HSE06 on r²SCAN+rVV10 geometries predicts that a free-standing (110) film of 6 cation layers cut from tetragonal (P42/nmc) HfO2 (indexed on a 3.6 × 3.6 × 5.2 Å cell, with 1 HCl taken up on each face per 26 Å² cell) (remark: not checked against measurements; the film left that phase as it relaxed, and what it became depends on the search) has a slab energy in excess of the bulk crystal and free HCl at 0 K, divided by the total area of both surfaces of -0.009 J m⁻² and an E − E_ref (ref.: bulk monoclinic P21/c with isolated HCl at 0 K) of 152.3 meV per cation.
HSE06 on r²SCAN+rVV10 geometries predicts that a free-standing (001) film of 6 cation layers cut from polar orthorhombic (Pca21) ZrO2 (polar axis c, 1×2 cell, with 3 × (OH⁻ added on the positive face and H⁺ added on the negative face) per 53 Å² cell) (remark: not checked against measurements; includes the effect of the field from its faces' net charge) has a slab energy in excess of the bulk crystal and free H2O at 0 K, divided by the total area of both surfaces of 0.744 J m⁻² and an E − E_ref (ref.: bulk monoclinic P21/c with isolated H2O at 0 K) of 269.4 meV per cation.